Relaxed structures from a DFT study of these cases:
- an N dangling bond (backed by two Si) with S in place of the N near the interface of Si3N4 on the polar faces of GaN
- an N dangling bond (backed by two Si) near the interface of Si3N4 on the polar faces of GaN

They can include metastable forms and reference structures, such as a clean host or a free molecule. Learned potentials proposed many of the starting structures, and made any amorphous part.

A periodic cell (Ga75H20N145SSi50, charge +4), relaxed in r2SCAN:
291
Lattice="11.4786 0 0 -0.4415 11.4701 0 -0.2932 -0.2245 23.9293" pbc="T T T"
H 7.25 10.274 0.016
N 10.145 1.241 0.44
N 0.006 6.659 0.578
N 9.172 4.415 0.696
N 6.976 1.975 0.821
N 3.828 2.722 0.849
N 6.114 4.988 0.767
N 2.154 8.866 0.823
N 10.521 9.646 0.78
N 4.28 11.105 0.767
N 1.669 0.454 0.916
N 0.739 3.579 0.864
N 3.033 5.78 0.939
N 8.283 7.36 0.935
N 5.247 8.088 0.885
N 7.401 10.405 1.004
Ga 8.732 2.51 1.264
Ga 9.212 10.976 1.322
Ga 6.517 0.264 1.448
Ga 0.355 1.707 1.386
Ga 5.676 3.189 1.427
Ga 10.927 4.893 1.449
Ga 4.765 6.279 1.424
Ga 1.745 7.059 1.397
Ga 10.101 7.859 1.374
Ga 0.817 10.165 1.39
Ga 3.39 0.914 1.48
Ga 2.555 4.059 1.496
Ga 7.832 5.568 1.475
Ga 3.906 9.348 1.49
Ga 6.982 8.619 1.567
N 0.346 1.738 3.346
N 8.785 2.501 3.266
N 10.093 7.846 3.321
N 9.208 10.935 3.293
N 6.522 0.193 3.395
N 3.462 0.944 3.415
N 5.644 3.255 3.377
N 2.561 4.002 3.422
N 10.955 4.832 3.356
N 7.861 5.546 3.386
N 4.797 6.311 3.381
N 1.684 7.085 3.36
N 3.9 9.363 3.406
N 0.807 10.126 3.354
N 6.989 8.607 3.464
Ga 1.671 0.446 4.007
Ga 10.074 1.227 3.995
Ga 7.004 1.988 3.967
Ga 3.895 2.729 4.045
Ga 0.787 3.51 4.013
Ga 9.196 4.264 3.991
Ga 6.094 5.027 4.028
Ga 3.015 5.805 4.007
Ga -0.068 6.601 4.031
Ga 8.338 7.331 4.026
Ga 2.119 8.863 4.025
Ga 10.515 9.644 3.978
Ga 7.446 10.419 4.007
Ga 5.219 8.082 4.06
Ga 4.339 11.149 4.063
N 10.088 1.209 5.949
N 7.003 1.973 5.932
N 9.21 4.261 5.935
N 10.526 9.632 5.93
N 1.685 0.441 5.972
N 3.896 2.726 5.992
N 0.806 3.497 5.96
N 6.106 5.02 5.965
N 3.017 5.788 5.958
N -0.068 6.569 5.969
N 8.338 7.329 5.96
N 5.22 8.075 5.99
N 2.126 8.856 5.968
N 7.45 10.397 5.955
N 4.338 11.144 6.007
Ga 6.563 0.191 6.592
Ga 3.443 0.945 6.629
Ga 0.37 1.718 6.617
Ga 8.762 2.479 6.58
Ga 5.674 3.231 6.59
Ga 2.57 4.01 6.608
Ga 10.973 4.775 6.593
Ga 7.881 5.539 6.563
Ga 4.778 6.283 6.611
Ga 1.708 7.066 6.603
Ga 10.097 7.861 6.599
Ga 7 8.606 6.574
Ga 3.891 9.347 6.607
Ga 0.802 10.126 6.614
Ga 9.213 10.894 6.601
N 8.765 2.474 8.528
N 5.67 3.216 8.548
N 10.996 4.765 8.546
N 7.879 5.539 8.5
N 1.723 7.053 8.545
N 10.11 7.874 8.548
N 6.996 8.596 8.518
N 6.56 0.168 8.558
N 3.449 0.936 8.613
N 0.384 1.71 8.59
N 2.578 3.992 8.572
N 4.783 6.257 8.56
N 3.896 9.321 8.55
N 0.817 10.109 8.584
N 9.223 10.882 8.559
Ga 9.207 4.276 9.12
Ga -0.054 6.575 9.136
Ga 8.337 7.326 9.115
Ga 5.241 8.047 9.14
Ga 4.347 11.091 9.137
Ga 1.669 0.406 9.232
Ga 10.082 1.2 9.182
Ga 7.008 1.957 9.164
Ga 3.907 2.742 9.19
Ga 0.83 3.491 9.242
Ga 6.135 4.999 9.154
Ga 3.014 5.768 9.219
Ga 2.137 8.823 9.214
Ga 7.459 10.361 9.171
Ga 10.543 9.643 9.269
N 9.205 4.309 11.046
N 8.351 7.34 11.034
N 10.073 1.206 11.121
N 7.018 1.937 11.13
N 6.148 4.953 11.116
N -0.053 6.603 11.059
N 5.253 7.998 11.082
N 7.455 10.349 11.141
N 4.313 11.037 11.12
N 3.914 2.712 11.217
N 0.837 3.497 11.25
N 3.011 5.734 11.188
N 2.158 8.781 11.172
N 1.687 0.379 11.26
N 10.566 9.699 11.304
Ga 3.471 0.895 11.521
Ga 10.959 4.841 11.645
Ga 6.535 0.132 11.668
Ga 8.799 2.534 11.685
Ga 5.714 3.186 11.744
Ga 7.886 5.59 11.709
Ga 4.805 6.206 11.715
Ga 10.094 7.86 11.723
Ga 7.009 8.549 11.693
Ga 3.936 9.215 11.746
Ga 1.675 7.001 11.816
Ga 9.155 10.958 11.849
Ga 0.333 1.695 11.852
Ga 2.593 3.995 11.962
Ga 0.924 10.032 11.985
H 0.186 1.565 13.391
N 6.246 0.07 13.506
N 8.996 2.911 13.543
N 10.782 5.18 13.582
N 8.08 5.733 13.636
N 4.988 6.038 13.636
N 10.002 7.789 13.629
N 6.984 8.237 13.588
N 4.071 8.619 13.741
H 3.607 1.39 13.799
N 1.423 7.023 13.757
N 9.127 -0.057 13.91
N 5.679 3.117 13.896
N 3.005 4.048 13.908
N 1.577 9.709 13.919
H -0.02 4.522 13.988
H 6.636 3.462 14.066
Si 9.16 4.534 14.084
Si 8.404 7.381 14.144
H 4.267 9.548 14.141
Si 5.505 7.559 14.195
Si -0.219 6.8 14.266
H 0.42 2.726 14.439
Si 4.592 4.571 14.372
Si 2.397 8.253 14.47
H 9.43 10.924 14.472
Si 5.914 1.389 14.56
Si 7.072 11.119 14.593
Si 8.982 1.661 14.691
N 1.595 0.701 15.213
Si 3.255 1.114 15.247
N 0.525 3.438 15.17
Si 0.87 10.495 15.188
N 7.437 1.327 15.338
Si 2.105 3.96 15.342
N 10.682 10.668 15.662
N 4.821 0.538 15.756
N 9.191 4.297 15.761
N 10.194 1.823 15.921
N 5.699 7.614 15.908
N 8.469 7.823 15.853
N 6.621 10.145 15.899
N -0.388 6.777 16.025
N 4.642 4.658 16.101
Si 10.605 3.465 16.22
N 2.813 8.013 16.174
Si 0.027 0.825 16.274
N 3.043 2.577 16.256
H 8.986 5.09 16.354
Si 7.047 8.558 16.434
N 1.955 5.273 16.458
N 1.263 10.002 16.836
Si 9.796 7.568 16.899
Si 4.39 7.962 16.891
Si 5.326 10.893 16.867
H 6.405 2.09 17.108
Si 4.481 3.293 17.14
Si 3.476 5.445 17.206
Si 0.477 5.773 17.188
Si -0.377 10.185 17.272
N 4.239 9.643 17.441
S 2.104 1.709 17.519
Si 2.509 9.202 17.561
N 11.069 4.236 17.654
N 5.649 2.299 17.765
H 6.805 6.03 17.857
N 10.286 8.909 17.929
N -0.139 0.274 18.005
N 9.391 6.446 18.12
N 4.116 6.73 18.1
N 7.077 8.761 18.148
N 6.872 0.118 18.153
N 3.534 4.134 18.303
H 8.827 2.144 18.557
N 0.592 6.767 18.62
Si 7.92 5.984 18.813
Si 7.378 10.356 18.867
N 9.674 2.213 19.119
Si 2.61 2.999 19.113
Si 10.064 3.903 19.092
Si 5.944 1.234 19.174
N 2.111 8.887 19.3
Si 10.374 0.684 19.414
N 8.357 4.423 19.362
Si 10.552 6.545 19.401
N 8.974 10.683 19.497
Si 10.097 9.324 19.618
Si 6.498 8.146 19.719
Si 4.289 6.293 19.839
N 4.964 -0.052 19.935
Si 1.607 7.317 19.943
N 3.799 2.322 20.084
N 1.259 3.137 20.114
N 10.908 5.024 20.126
N 5.444 4.904 20.188
N 2.563 5.917 20.311
N 7.503 6.886 20.26
N 9.869 7.81 20.338
N 4.891 7.941 20.278
N 6.632 9.777 20.309
N 2.116 0.38 20.425
N 6.396 2.459 20.381
Si 7.124 4.024 20.461
Si 1.703 10.112 20.527
N -0.034 9.901 20.577
Si 1.091 4.759 20.714
Si 3.749 0.756 20.769
Si 4.904 3.363 20.767
Si 4.766 9.752 20.796
N 10.977 0.94 21.146
Si 1.104 1.61 21.091
H -0.411 10.68 21.134
Si 8.669 7.399 21.509
H 0.137 8.27 21.528
N 0.656 7.393 21.562
N 3.105 9.923 21.639
Si 7.237 10.129 21.915
N 8.339 0.317 22.135
N 7.355 4.301 22.191
N 8.176 8.779 22.337
H 7.532 0.871 22.447
N 4.047 0.957 22.448
N 4.495 3.644 22.415
N 0.759 4.879 22.407
N 9.525 6.055 22.388
N 5.502 10.172 22.388
Si 9.784 1.274 22.508
N 10.116 3.055 22.521
N 1.648 2.291 22.587
H 5.48 6.13 22.567
Si -0.199 6.281 22.708
Si 8.956 4.411 22.86
Si 5.774 4.734 22.949
Si 4.027 10.848 22.948
Si 3.415 2.414 23.062
Si 0.354 3.368 23.076
H 1.914 8.628 23.731
H 10.147 9.397 23.689
H 5.001 7.914 23.795
H 7.933 7.28 23.854

A periodic cell (Ga75H20N145SSi50), relaxed in r2SCAN:
291
Lattice="11.4786 0 0 -0.4415 11.4701 0 -0.2932 -0.2245 23.9293" pbc="T T T"
H 7.238 10.319 0.029
N 10.164 1.246 0.449
N 0.034 6.648 0.552
N 9.188 4.419 0.693
N 1.693 0.447 0.847
N 6.999 1.977 0.808
N 6.144 4.995 0.784
N 2.173 8.868 0.835
N 10.545 9.65 0.784
N 4.313 11.091 0.809
N 3.844 2.731 0.869
N 0.762 3.587 0.857
N 3.062 5.788 0.87
N 8.31 7.369 0.932
N 5.269 8.086 0.9
N 7.424 10.416 1.017
Ga 8.744 2.511 1.257
Ga 9.237 10.986 1.318
Ga 0.409 1.692 1.363
Ga 5.7 3.183 1.421
Ga 10.95 4.893 1.43
Ga 4.757 6.271 1.422
Ga 1.788 7.041 1.369
Ga 10.139 7.857 1.353
Ga 0.848 10.196 1.386
Ga 6.537 0.285 1.461
Ga 3.38 0.911 1.464
Ga 2.586 4.101 1.48
Ga 7.856 5.576 1.471
Ga 3.921 9.341 1.506
Ga 7.003 8.626 1.56
N 0.36 1.751 3.339
N 8.801 2.515 3.274
N 10.969 4.844 3.348
N 10.11 7.857 3.313
N 9.225 10.947 3.298
N 6.538 0.205 3.41
N 3.478 0.955 3.413
N 5.66 3.269 3.378
N 2.573 4.013 3.418
N 7.88 5.56 3.389
N 4.818 6.324 3.39
N 1.696 7.098 3.354
N 3.913 9.369 3.422
N 0.82 10.131 3.361
N 7.006 8.62 3.465
Ga 1.685 0.458 3.988
Ga 10.096 1.245 3.991
Ga 7.018 2.005 3.964
Ga 3.905 2.742 4.031
Ga 0.805 3.518 4.001
Ga 9.214 4.276 3.987
Ga 6.106 5.038 4.024
Ga 3.028 5.817 3.989
Ga -0.048 6.613 4.019
Ga 8.356 7.345 4.019
Ga 2.124 8.869 4.024
Ga 10.536 9.656 3.975
Ga 7.462 10.434 4.008
Ga 5.234 8.089 4.061
Ga 4.348 11.164 4.059
N 7.011 1.992 5.933
N 9.218 4.28 5.936
N 10.532 9.652 5.933
N 1.69 0.461 5.96
N 10.096 1.228 5.953
N 3.904 2.748 5.98
N 0.811 3.516 5.955
N 6.117 5.038 5.964
N 3.025 5.811 5.951
N -0.063 6.588 5.964
N 8.347 7.349 5.958
N 5.23 8.098 5.993
N 2.132 8.879 5.971
N 7.458 10.418 5.958
N 4.346 11.163 6.001
Ga 6.563 0.212 6.596
Ga 3.448 0.97 6.619
Ga 0.383 1.736 6.62
Ga 8.767 2.497 6.583
Ga 5.675 3.249 6.591
Ga 2.579 4.028 6.599
Ga 10.983 4.794 6.59
Ga 7.886 5.558 6.563
Ga 4.786 6.304 6.601
Ga 1.715 7.089 6.595
Ga 10.106 7.883 6.6
Ga 7.007 8.628 6.575
Ga 3.898 9.373 6.61
Ga 0.811 10.155 6.619
Ga 9.22 10.915 6.604
N 8.763 2.499 8.532
N 5.668 3.24 8.541
N 10.995 4.793 8.54
N 7.881 5.567 8.499
N 4.789 6.289 8.547
N 1.719 7.087 8.535
N 10.111 7.905 8.548
N 6.998 8.625 8.517
N 3.895 9.355 8.547
N 6.551 0.194 8.556
N 3.447 0.968 8.573
N 0.392 1.73 8.591
N 2.579 4.02 8.557
N 0.82 10.148 8.588
N 9.22 10.909 8.562
Ga 9.207 4.303 9.121
Ga -0.052 6.602 9.136
Ga 8.337 7.355 9.119
Ga 5.236 8.081 9.14
Ga 10.089 1.228 9.186
Ga 6.996 1.981 9.175
Ga 3.898 2.751 9.212
Ga 0.835 3.516 9.237
Ga 6.129 5.019 9.155
Ga 3.015 5.8 9.2
Ga 2.137 8.857 9.216
Ga 7.45 10.394 9.175
Ga 4.319 11.14 9.166
Ga 1.707 0.443 9.275
Ga 10.548 9.679 9.278
N 9.199 4.34 11.042
N 8.346 7.373 11.034
N 10.064 1.24 11.122
N 6.996 1.961 11.139
N 6.141 4.983 11.107
N 3.007 5.796 11.147
N -0.06 6.633 11.055
N 5.247 8.04 11.076
N 7.44 10.384 11.138
N 4.28 11.088 11.101
N 3.896 2.753 11.167
N 0.829 3.527 11.233
N 2.15 8.823 11.169
N 1.714 0.425 11.255
N 10.556 9.737 11.308
Ga 10.96 4.865 11.646
Ga 6.49 0.149 11.676
Ga 8.776 2.563 11.679
Ga 7.873 5.619 11.709
Ga 4.797 6.245 11.71
Ga 10.092 7.895 11.729
Ga 6.999 8.583 11.698
Ga 3.934 9.278 11.744
Ga 3.488 0.956 11.85
Ga 0.35 1.711 11.841
Ga 5.67 3.214 11.759
Ga 1.674 7.044 11.812
Ga 2.604 4.046 11.922
Ga 9.133 10.996 11.856
Ga 0.932 10.095 11.989
H 3.731 1.096 13.425
H 0.189 1.542 13.376
N 6.154 -0.008 13.504
N 8.943 2.946 13.53
N 10.785 5.191 13.578
N 8.075 5.766 13.626
N 5.009 6.085 13.612
N 9.992 7.811 13.628
N 6.978 8.273 13.589
N 1.4 7.094 13.738
N 4.055 8.666 13.737
N 2.951 4.251 13.803
N 9.049 -0.022 13.901
N 5.59 3.119 13.861
N 1.555 9.777 13.92
H -0.023 4.527 13.995
H 6.558 3.394 14.075
Si 9.144 4.563 14.073
Si 8.395 7.407 14.144
H 4.252 9.601 14.127
Si 5.491 7.598 14.196
Si -0.224 6.822 14.261
H 0.432 2.667 14.439
Si 4.552 4.628 14.363
Si 5.681 1.324 14.526
Si 2.378 8.31 14.472
H 9.352 10.959 14.461
Si 6.991 11.143 14.591
Si 8.857 1.699 14.678
N 0.539 3.398 15.148
Si 0.835 10.533 15.201
N 7.292 1.35 15.265
Si 2.156 3.906 15.267
N 1.506 0.748 15.402
N 10.617 10.633 15.628
N 9.193 4.317 15.742
N 4.712 0.454 15.789
N 10.102 1.833 15.879
N 3.294 2.712 15.876
N 5.683 7.638 15.908
N 8.456 7.832 15.853
N 6.603 10.159 15.912
N -0.398 6.771 16.011
Si 3.066 1.092 16.068
N 4.692 4.775 16.1
Si -0.11 0.784 16.235
Si 10.604 3.454 16.172
N 2.801 8.022 16.16
H 9.023 5.106 16.351
N 1.952 5.246 16.405
Si 7.032 8.571 16.442
N 1.196 9.907 16.81
Si 9.79 7.561 16.893
Si 4.36 7.925 16.899
Si 5.279 10.865 16.884
Si 4.49 3.281 16.997
H 6.415 2.057 17.081
Si 3.449 5.374 17.212
Si 0.497 5.748 17.154
Si -0.426 10.175 17.254
N 4.222 9.598 17.488
N 11.07 4.201 17.614
Si 2.477 9.181 17.578
N 5.671 2.328 17.729
H 6.804 6.036 17.847
N -0.21 0.291 17.947
N 10.249 8.905 17.926
S 2.681 0.833 18.094
N 9.391 6.417 18.091
N 4.067 6.684 18.102
N 6.843 0.105 18.168
N 3.469 3.972 18.216
N 7.07 8.76 18.154
H 8.765 2.133 18.621
N 0.598 6.755 18.584
Si 7.921 5.982 18.802
Si 7.367 10.35 18.882
Si 2.664 2.745 19.03
N 9.649 2.202 19.121
Si 10.063 3.883 19.057
Si 5.922 1.253 19.168
N 8.353 4.417 19.342
N 2.109 8.865 19.328
Si 10.367 0.677 19.406
Si 10.562 6.514 19.371
N 8.972 10.67 19.51
Si 10.103 9.295 19.631
Si 6.498 8.12 19.726
Si 4.273 6.28 19.834
Si 1.602 7.281 19.935
N 5.006 -0.046 20.024
N 1.264 3.031 20.001
N 10.922 4.983 20.079
N 3.772 2.325 20.235
N 5.42 4.903 20.179
N 2.556 5.867 20.273
N 7.499 6.858 20.254
N 9.899 7.773 20.316
N 4.891 7.924 20.277
N 6.642 9.75 20.327
N 6.391 2.476 20.372
Si 7.117 4.034 20.445
Si 1.109 4.668 20.633
N -0.026 9.901 20.56
Si 1.723 10.071 20.6
N 2.149 0.316 20.681
Si 4.902 3.378 20.796
Si 4.79 9.739 20.831
Si 3.791 0.744 20.877
N 10.979 0.938 21.145
Si 1.12 1.6 21.114
H -0.394 10.7 21.094
Si 8.698 7.376 21.474
H 0.154 8.243 21.513
N 0.703 7.385 21.563
N 3.157 9.871 21.697
Si 7.27 10.095 21.926
N 8.362 0.29 22.159
N 7.372 4.303 22.182
N 0.77 4.851 22.338
N 8.219 8.75 22.326
N 9.549 6.037 22.37
N 5.547 10.134 22.433
H 7.562 0.819 22.527
N 4.118 0.949 22.541
Si 9.803 1.266 22.504
N 10.13 3.045 22.531
N 4.538 3.652 22.454
N 1.682 2.33 22.576
H 5.524 6.134 22.581
Si -0.163 6.259 22.66
Si 8.978 4.405 22.845
Si 5.806 4.736 22.967
Si 4.071 10.822 22.992
Si 3.442 2.42 23.078
Si 0.385 3.375 23.067
H 1.944 8.642 23.743
H 10.177 9.408 23.692
H 7.964 7.294 23.85
H 5.011 7.919 23.81

A periodic cell (Ga75H20N145SSi50, charge +2), relaxed in r2SCAN:
291
Lattice="11.4786 0 0 -0.4415 11.4701 0 -0.2932 -0.2245 23.9293" pbc="T T T"
H 7.247 10.299 0.023
N 10.16 1.24 0.443
N 0.029 6.646 0.556
N 9.185 4.414 0.693
N 6.99 1.973 0.803
N 6.14 4.992 0.787
N 2.169 8.864 0.828
N 10.538 9.646 0.779
N 4.303 11.091 0.796
N 1.686 0.449 0.886
N 3.839 2.725 0.862
N 0.757 3.581 0.856
N 3.054 5.782 0.909
N 8.303 7.363 0.931
N 5.264 8.084 0.895
N 7.418 10.409 1.011
Ga 8.737 2.509 1.261
Ga 9.23 10.978 1.321
Ga 0.384 1.7 1.375
Ga 5.696 3.182 1.428
Ga 10.944 4.89 1.438
Ga 4.769 6.273 1.429
Ga 1.769 7.049 1.383
Ga 10.127 7.854 1.359
Ga 0.837 10.176 1.387
Ga 6.535 0.276 1.458
Ga 3.392 0.911 1.475
Ga 2.574 4.077 1.49
Ga 7.854 5.572 1.479
Ga 3.918 9.338 1.503
Ga 6.999 8.621 1.565
N 0.356 1.744 3.34
N 8.795 2.507 3.27
N 10.965 4.836 3.35
N 10.106 7.851 3.313
N 9.22 10.94 3.295
N 6.534 0.199 3.404
N 3.472 0.949 3.413
N 5.655 3.261 3.378
N 2.569 4.008 3.42
N 7.875 5.553 3.391
N 4.81 6.317 3.388
N 1.693 7.091 3.355
N 3.909 9.364 3.416
N 0.816 10.128 3.354
N 7 8.613 3.465
Ga 1.68 0.452 3.997
Ga 10.087 1.237 3.994
Ga 7.013 1.996 3.97
Ga 3.903 2.736 4.038
Ga 0.798 3.513 4.008
Ga 9.209 4.269 3.991
Ga 6.103 5.031 4.028
Ga 3.023 5.811 4
Ga -0.056 6.606 4.024
Ga 8.351 7.339 4.024
Ga 2.123 8.866 4.026
Ga 10.529 9.65 3.977
Ga 7.456 10.427 4.009
Ga 5.23 8.085 4.063
Ga 4.346 11.156 4.061
N 7.006 1.984 5.934
N 9.214 4.271 5.937
N 10.53 9.644 5.932
N 1.686 0.453 5.962
N 10.093 1.221 5.952
N 3.9 2.739 5.983
N 0.809 3.506 5.957
N 6.112 5.03 5.965
N 3.02 5.801 5.955
N -0.066 6.579 5.965
N 8.343 7.341 5.959
N 5.225 8.089 5.993
N 2.128 8.87 5.97
N 7.454 10.41 5.957
N 4.342 11.155 6
Ga 6.56 0.203 6.597
Ga 3.445 0.959 6.621
Ga 0.378 1.727 6.623
Ga 8.764 2.488 6.584
Ga 5.673 3.24 6.593
Ga 2.575 4.019 6.605
Ga 10.978 4.785 6.592
Ga 7.883 5.55 6.564
Ga 4.782 6.295 6.605
Ga 1.711 7.08 6.598
Ga 10.102 7.874 6.599
Ga 7.003 8.619 6.575
Ga 3.894 9.365 6.61
Ga 0.807 10.145 6.62
Ga 9.216 10.907 6.603
N 8.761 2.488 8.534
N 5.664 3.229 8.545
N 10.993 4.781 8.543
N 7.878 5.556 8.5
N 1.718 7.074 8.539
N 10.108 7.894 8.548
N 6.995 8.614 8.517
N 3.892 9.345 8.549
N 6.547 0.183 8.557
N 3.444 0.957 8.576
N 0.389 1.72 8.594
N 2.576 4.008 8.564
N 4.785 6.278 8.552
N 0.818 10.137 8.589
N 9.217 10.9 8.561
Ga 9.204 4.292 9.118
Ga -0.056 6.591 9.134
Ga 8.334 7.345 9.115
Ga 5.234 8.072 9.136
Ga 10.087 1.217 9.184
Ga 6.995 1.969 9.17
Ga 3.895 2.738 9.21
Ga 0.831 3.504 9.236
Ga 6.128 5.01 9.15
Ga 3.012 5.787 9.201
Ga 2.134 8.846 9.211
Ga 7.448 10.383 9.169
Ga 4.317 11.129 9.164
Ga 1.703 0.432 9.273
Ga 10.544 9.668 9.27
N 9.197 4.329 11.043
N 8.343 7.362 11.033
N 10.066 1.23 11.126
N 6.996 1.949 11.14
N 6.141 4.973 11.109
N -0.062 6.621 11.057
N 5.245 8.027 11.078
N 7.438 10.372 11.135
N 4.277 11.077 11.104
N 3.896 2.737 11.177
N 0.828 3.514 11.243
N 3.006 5.777 11.161
N 2.147 8.808 11.17
N 1.712 0.412 11.259
N 10.553 9.723 11.304
Ga 10.955 4.854 11.641
Ga 6.49 0.136 11.667
Ga 8.776 2.552 11.676
Ga 5.674 3.202 11.74
Ga 7.874 5.609 11.701
Ga 4.8 6.234 11.701
Ga 10.088 7.883 11.721
Ga 6.999 8.574 11.691
Ga 3.931 9.265 11.732
Ga 3.485 0.936 11.85
Ga 0.348 1.696 11.843
Ga 1.67 7.031 11.804
Ga 9.132 10.983 11.843
Ga 2.604 4.022 11.908
Ga 0.922 10.081 11.97
H 3.712 1.087 13.437
H 0.204 1.531 13.388
N 6.16 -0.012 13.502
N 8.938 2.938 13.532
N 10.775 5.183 13.579
N 8.067 5.76 13.627
N 5.003 6.073 13.616
N 9.992 7.8 13.626
N 6.976 8.268 13.589
N 1.408 7.062 13.744
N 4.052 8.65 13.738
N 2.972 4.216 13.838
N 9.053 -0.031 13.899
N 5.598 3.11 13.877
N 1.541 9.741 13.924
H -0.034 4.517 13.988
H 6.572 3.383 14.07
Si 9.136 4.554 14.074
Si 8.393 7.401 14.141
H 4.25 9.588 14.121
Si 5.492 7.595 14.193
Si -0.23 6.809 14.261
H 0.431 2.678 14.44
Si 4.588 4.615 14.374
Si 5.715 1.322 14.517
Si 2.384 8.289 14.47
H 9.355 10.945 14.451
Si 6.999 11.128 14.584
Si 8.863 1.687 14.673
N 0.531 3.401 15.16
Si 0.831 10.507 15.201
N 7.303 1.336 15.273
Si 2.126 3.937 15.3
N 1.52 0.726 15.397
N 10.622 10.627 15.634
N 9.183 4.314 15.747
N 4.724 0.467 15.783
N 10.103 1.831 15.88
N 3.259 2.729 15.928
N 5.685 7.628 15.907
N 8.457 7.828 15.852
N 6.602 10.15 15.908
Si 3.09 1.079 16.002
N -0.397 6.77 16.014
N 4.695 4.766 16.108
Si -0.119 0.779 16.238
Si 10.591 3.455 16.183
N 2.803 8.012 16.166
H 9.008 5.107 16.349
N 1.95 5.261 16.423
Si 7.034 8.563 16.439
N 1.206 9.925 16.826
Si 9.789 7.559 16.894
Si 4.371 7.931 16.899
Si 5.295 10.865 16.882
Si 4.507 3.296 17.03
H 6.419 2.061 17.072
Si 3.453 5.398 17.216
Si 0.483 5.754 17.166
Si -0.425 10.175 17.262
N 4.22 9.607 17.474
N 11.068 4.205 17.622
Si 2.481 9.168 17.575
N 5.677 2.323 17.729
H 6.804 6.036 17.849
N -0.214 0.291 17.948
N 10.254 8.902 17.929
S 2.612 0.923 18.058
N 9.392 6.423 18.1
N 4.08 6.696 18.107
N 6.855 0.107 18.159
N 3.48 4.002 18.223
N 7.068 8.757 18.152
H 8.775 2.14 18.6
N 0.595 6.758 18.594
Si 7.921 5.983 18.806
Si 7.37 10.348 18.876
N 9.647 2.205 19.121
Si 2.662 2.8 19.052
Si 10.061 3.888 19.066
Si 5.944 1.256 19.163
N 8.354 4.42 19.347
N 2.115 8.861 19.32
Si 10.359 0.681 19.406
Si 10.558 6.521 19.383
N 8.973 10.669 19.506
Si 10.1 9.298 19.631
Si 6.5 8.124 19.727
Si 4.279 6.285 19.843
Si 1.602 7.282 19.94
N 4.999 -0.039 19.989
N 1.261 3.053 20.01
N 10.922 4.991 20.09
N 3.774 2.343 20.229
N 5.425 4.907 20.182
N 2.559 5.871 20.278
N 7.501 6.864 20.257
N 9.896 7.782 20.327
N 4.891 7.929 20.28
N 6.637 9.757 20.32
N 6.392 2.477 20.371
Si 7.124 4.036 20.452
N -0.02 9.909 20.547
N 2.154 0.335 20.581
Si 1.106 4.686 20.647
Si 1.726 10.068 20.575
Si 3.796 0.757 20.848
Si 4.908 3.385 20.802
Si 4.786 9.739 20.82
N 10.982 0.936 21.137
Si 1.112 1.61 21.096
H -0.388 10.707 21.082
Si 8.691 7.38 21.484
H 0.15 8.24 21.519
N 0.699 7.383 21.564
N 3.144 9.889 21.676
Si 7.264 10.107 21.92
N 8.357 0.299 22.148
N 7.369 4.302 22.186
N 8.207 8.759 22.325
N 0.774 4.851 22.352
N 9.547 6.038 22.373
N 5.534 10.149 22.414
H 7.558 0.831 22.517
N 4.09 0.945 22.518
Si 9.798 1.266 22.508
N 10.128 3.044 22.525
N 4.534 3.652 22.457
N 1.671 2.309 22.572
H 5.517 6.132 22.583
Si -0.169 6.26 22.673
Si 8.974 4.405 22.851
Si 5.805 4.737 22.974
Si 4.058 10.825 22.983
Si 3.437 2.42 23.075
Si 0.373 3.367 23.068
H 1.935 8.63 23.735
H 10.166 9.4 23.688
H 7.954 7.283 23.85
H 5.01 7.911 23.804
